{"compound": "SrCa2Al intermetallic", "space_group": "P4/mmm", "system": "(110) surface, film thickness 10.7 Å", "method": "LDA", "average DOS within approximately ±0.2 eV of the Fermi level [states/eV per atom]": 0.951}
{"compound": "Sc5PdNi4", "space_group": "P4/mmm", "system": "(110) surface, 8.9 Å film", "method": "AM05", "average DOS within approximately ±0.2 eV of the Fermi level [states/eV per atom]": 0.689}
{"compound": "V5Mo7 intermetallic", "space_group": "C2/m", "system": "(100) surface, film thickness 19.4 Å", "method": "r2SCAN+SOC", "average DOS within approximately ±0.2 eV of the Fermi level [states/eV per atom]": 0.704}
{"compound": "Ta2Ni3Al intermetallic", "space_group": "P63/mmc", "system": "(10-10) surface, film thickness 4.2 Å", "method": "LDA", "remark": "doubtful: the result may owe much to the strain of another method's geometry", "average DOS within approximately ±0.2 eV of the Fermi level [states/eV per atom]": 1.178}
{"compound": "Sr2IrZn intermetallic", "space_group": "R3m", "system": "(11-20) surface, film thickness 19.5 Å", "method": "r2SCAN+SOC", "average DOS within approximately ±0.2 eV of the Fermi level [states/eV per atom]": 0.626}
{"compound": "Nb2IrCo3 intermetallic", "space_group": "P63/mmc", "system": "(10-10) surface, film thickness 12.3 Å", "method": "HSE06", "average DOS within approximately ±0.2 eV of the Fermi level [states/eV per atom]": 0.661}
{"compound": "Ti2Te3", "space_group": "C2/m", "method": "TM", "average DOS within approximately ±0.2 eV of the Fermi level [states/eV per atom]": 0.810}
{"compound": "Mg2Y3Au2AgIn", "space_group": "Amm2", "system": "(110) surface, 7.7 Å film", "method": "r2SCAN", "average DOS within approximately ±0.2 eV of the Fermi level [states/eV per atom]": 0.717}
{"compound": "TiTaNbMo6 intermetallic", "space_group": "Fmm2", "system": "(010) surface, film thickness 13.3 Å", "method": "PBEsol", "average DOS within approximately ±0.2 eV of the Fermi level [states/eV per atom]": 0.821}
{"compound": "zirconium chromium nitride (Zr2CrN3)", "space_group": "Immm", "method": "HSE06", "average DOS within approximately ±0.2 eV of the Fermi level [states/eV per atom]": 0.201, "spin polarization near the Fermi level [%]": -5.48, "highest spin magnetic moment among all atomic sites [μ_B]": 2.955}
{"compound": "Y3ZnGa2 intermetallic", "space_group": "P4/mmm", "system": "(110) surface, film thickness 9.9 Å", "method": "HSE06", "average DOS within approximately ±0.2 eV of the Fermi level [states/eV per atom]": 0.514}
{"compound": "AgAl6", "space_group": "I4/mmm", "system": "(101) surface, 8.6 Å film", "method": "HSE06", "average DOS within approximately ±0.2 eV of the Fermi level [states/eV per atom]": 0.350}